[r2SCAN, with faces that a learned potential relaxed and DFT didn't] Al3Pd in P21/m, monoclinic: nanoparticle formation energy ΔE_f at a size of 5 nm, using slab models relaxed only with a machine-learned interatomic potential = -0.296 eV/atom
[r2SCAN, with faces that a learned potential relaxed and DFT didn't] alpha-quartz BeF2 in P3121: nanoparticle formation energy ΔE_f at a size of 5 nm, using slab models relaxed only with a machine-learned interatomic potential = -3.431 eV/atom
[r2SCAN, with faces that a learned potential relaxed and DFT didn't] Ge4Mo3Y2 in Pnma, orthorhombic: nanoparticle formation energy ΔE_f at a size of 5 nm, using slab models relaxed only with a machine-learned interatomic potential = -0.305 eV/atom
[r2SCAN, with faces that a learned potential relaxed and DFT didn't] Ca3Ga2O12Sn3 in I41/acd, tetragonal: nanoparticle formation energy ΔE_f at a size of 5 nm, using slab models relaxed only with a machine-learned interatomic potential = -2.233 eV/atom
[r2SCAN, with faces that a learned potential relaxed and DFT didn't] CHfTa in Pnma, orthorhombic: nanoparticle formation energy ΔE_f at a size of 5 nm, using slab models relaxed only with a machine-learned interatomic potential = -0.333 eV/atom
[r2SCAN+rVV10, with faces that a learned potential relaxed and DFT didn't] ZnSb2O6 in P42/mnm: nanoparticle formation energy ΔE_f at a size of 5 nm, using slab models relaxed only with a machine-learned interatomic potential = -1.529 eV/atom
[r2SCAN, with faces that a learned potential relaxed and DFT didn't] ordered In0.5Ga1.5O3 in Cm, monoclinic: nanoparticle formation energy ΔE_f at a size of 5 nm, using slab models relaxed only with a machine-learned interatomic potential = -1.888 eV/atom
[r2SCAN, with faces that a learned potential relaxed and DFT didn't] Hf3ScSi4 in Pm, monoclinic: nanoparticle formation energy ΔE_f at a size of 5 nm, using slab models relaxed only with a machine-learned interatomic potential = -0.580 eV/atom
[r2SCAN, with faces that a learned potential relaxed and DFT didn't] PTbTi in P4/nmm, tetragonal: nanoparticle formation energy ΔE_f at a size of 5 nm, using slab models relaxed only with a machine-learned interatomic potential = -0.987 eV/atom
[r2SCAN, with faces that a learned potential relaxed and DFT didn't] Ba2Ge4Ni5 in C2/m, monoclinic: nanoparticle formation energy ΔE_f at a size of 5 nm, using slab models relaxed only with a machine-learned interatomic potential = -0.315 eV/atom
[r2SCAN, with faces that a learned potential relaxed and DFT didn't] Co5Ga4Mn in R-3m, rhombohedral: nanoparticle formation energy ΔE_f at a size of 5 nm, using slab models relaxed only with a machine-learned interatomic potential = -0.007 eV/atom
[r2SCAN+rVV10, with faces that a learned potential relaxed and DFT didn't] Ba2Mg3F10 in C2/m: nanoparticle formation energy ΔE_f at a size of 5 nm, using slab models relaxed only with a machine-learned interatomic potential = -3.958 eV/atom
[r2SCAN, with faces that a learned potential relaxed and DFT didn't] Ir6La4O19 in I23, cubic: nanoparticle formation energy ΔE_f at a size of 5 nm, using slab models relaxed only with a machine-learned interatomic potential = -1.745 eV/atom
[r2SCAN, with faces that a learned potential relaxed and DFT didn't] BaIrO5 in P-1, triclinic: nanoparticle formation energy ΔE_f at a size of 5 nm, using slab models relaxed only with a machine-learned interatomic potential = -1.249 eV/atom
[r2SCAN, with faces that a learned potential relaxed and DFT didn't] Co2Ga8Tc in Cmmm, orthorhombic: nanoparticle formation energy ΔE_f at a size of 5 nm, using slab models relaxed only with a machine-learned interatomic potential = 0.035 eV/atom
[r2SCAN, with faces that a learned potential relaxed and DFT didn't] Al5La2O24Sr6Ta3 in R-3m, rhombohedral: nanoparticle formation energy ΔE_f at a size of 5 nm, using slab models relaxed only with a machine-learned interatomic potential = -3.266 eV/atom
[r2SCAN+rVV10, with faces that a learned potential relaxed and DFT didn't] stannite-type Cu2S4SnZn, face: (0 0 1): nanoparticle formation energy ΔE_f at a size of 5 nm, using slab models relaxed only with a machine-learned interatomic potential = -0.468 eV/atom
[r2SCAN, with faces that a learned potential relaxed and DFT didn't] HfZr3C2 in P-3m1: nanoparticle formation energy ΔE_f at a size of 5 nm, using slab models relaxed only with a machine-learned interatomic potential = -0.398 eV/atom
[r2SCAN, with faces that a learned potential relaxed and DFT didn't] Ba3Ir2O7 in I4/mmm, tetragonal: nanoparticle formation energy ΔE_f at a size of 5 nm, using slab models relaxed only with a machine-learned interatomic potential = -1.856 eV/atom
[r2SCAN+rVV10, with faces that a learned potential relaxed and DFT didn't] O5Sr2W in Pnma, orthorhombic: nanoparticle formation energy ΔE_f at a size of 5 nm, using slab models relaxed only with a machine-learned interatomic potential = -2.920 eV/atom
[r2SCAN+rVV10, with faces that a learned potential relaxed and DFT didn't] In4SbTe3 in I4/mmm, tetragonal, face: (0 0 1): nanoparticle formation energy ΔE_f at a size of 5 nm, using slab models relaxed only with a machine-learned interatomic potential = -0.232 eV/atom
[r2SCAN, with faces that a learned potential relaxed and DFT didn't] HfMgSc2 in P4/mmm, tetragonal: nanoparticle formation energy ΔE_f at a size of 5 nm, using slab models relaxed only with a machine-learned interatomic potential = 0.238 eV/atom
[r2SCAN+rVV10, with faces that a learned potential relaxed and DFT didn't] Ag2SSe2Si in Cmc21, orthorhombic: nanoparticle formation energy ΔE_f at a size of 5 nm, using slab models relaxed only with a machine-learned interatomic potential = -0.271 eV/atom
[r2SCAN+rVV10, with faces that a learned potential relaxed and DFT didn't] Gd3InO6 in Ia-3: nanoparticle formation energy ΔE_f at a size of 5 nm, using slab models relaxed only with a machine-learned interatomic potential = -3.126 eV/atom